At the r2SCAN+rVV10 level, η-Fe5Si3 (biaxial ε∥ = +2%, (0001) plane) shows a net magnetic moment μ of 1.21 μB/atom. In the lab, unstrained Fe5Si3 (D8_8 (Mn5Si3 type), P63/mcm) shows a saturation moment per atom of 0.606 μB (0 K).
According to GGA-PBE, Fe (Fm-3m) (remark: doubtful) has a density of states within about 0.2 eV of the Fermi energy of 1.717 states/eV per atom, a ⟨vF⟩ of 3.579 10⁵ m/s, a Hill-averaged shear modulus GH of 177.4 GPa, a polycrystalline Young's modulus (Hill) of 442.4 GPa, a stiffness matrix element C11 of 433.2 GPa and a stiffness matrix element C12 of 219.7 GPa. In experiments on Fe (Im-3m), the shear modulus is 81.4 GPa (polycrystal, 293 K, soft) and the Young's modulus is 211.4 GPa (293 K, soft).